Computed values

Formula  Space group  Method  Remark  Formation energy [eV/atom]
Pb2TiCrO6  P4/mmm  DFT-PBE  -  -1.91
W4Mo  R-3m  PET-OMAD-S (machine-learned potential)  -  0.00
TiSn3Se8  R-3m  LAK  doubtful: it includes the strain energy of another functional's geometry  -0.51
Hf2ZrC3  P21/m  DFT-r2SCAN  -  -1.14